{"formula": "transition state for diffusion of H into the Si-terminated hexagonal MoSi2(10-11) surface", "case": "H at 1.4 at./nm², between its strongest binding sites 0 to 2.15 Å and 2.15 to 4.3 Å under the surface", "xc": "rev-vdW-DF2", "vertical offset of H above the highest atoms of the clean substrate [Å]": -2.83, "distance between H and the closest Si atom [Å]": 1.67, "distance between H and the closest Mo atom [Å]": 1.75, "Bader charge of the hydrogen atom [e]": -0.58}